At the DFT-PBEsol level, tetragonal Sr₂AlNbO₆ in P4/mmm shows a calculated lowest direct band-gap energy E_dir of 1.143 eV.
According to r2SCAN+SOC, zinc-blende SnC in F-43m has a calculated band gap of 0.86 eV.